crystal  symmetry  theory  result
CaCu3MnRu3O12  R-3  r2SCAN+U  density of states at the Fermi level 0.33 per eV per atom
triclinic Pd6Pt2Ge  P-1  r²SCAN  Vzz(Ge) 4.56 ×10²¹ V/m²; EFG asymmetry parameter η at the Ge site 0.21; Ge quadrupolar coupling constant CQ (absolute value) 21.6 MHz; highest ν_NQR(Ge) 3.59 MHz